{"compound": "AgHfNbO5", "space_group": "C2/c", "method": "DFT-r2SCAN", "ε∞ (isotropic average)": 3.980, "n∞ (orientational average)": 1.995}